First-principles data

compound & symmetry & method & estimated Vickers hardness (empirical correlation) [GPa] & isotropic aggregate V$_{P}$ [km s⁻¹] & isotropic aggregate V$_{S}$ [km s⁻¹] & Θ$_{D}$ (elastic) [K] \\
\hline
SiSn & F-43m & PBEsol & 5.790 & 4.993 & 2.912 & 320.7 \\